{"compound": "the gas-phase ligand exchange Rh(acac)(cod) + BCl3 → Rh(cod)Cl + BCl2OC(CH3)(CHC(CH3)(O))", "system": "acac: acetylacetonate, cod: 1,5-cyclooctadiene", "method": "ωB97X-D3(BJ)", "Rh-Cl distance (new bond, first product) [angstrom]": 2.27, "Mayer bond index for the Rh-Cl bond formed in the first product": 0.83, "net atomic charge of Rh in the first product by Hirshfeld partitioning [e]": 0.36, "r(B–O) for the bond formed in the second product [angstrom]": 1.50, "Mayer's bond order for the new boron-oxygen bond in the second-listed product": 1.82, "Hirshfeld charge of the boron atom in the second product [e]": 0.14}